DFT results

formula; functional; remark; base-10 logarithm of the forward reaction rate constant in s⁻¹ at 200 °C; base-10 logarithm of the forward reaction rate constant in s⁻¹ at 300 °C; base-10 logarithm of the forward reaction rate constant in s⁻¹ at 400 °C; 300 °C reverse rate constant per site at unit coverages, log10(k/s⁻¹)
surface reaction SiH2Cl_ads → SiHCl_ads + H_ads on single-crystal Mo(321); harmonic transition-state theory on optB88-vdW//rev-vdW-DF2; the same calculation in rev-vdW-DF2 missed its lab check on barriers; 12.4; 12.6; 12.7; 8.6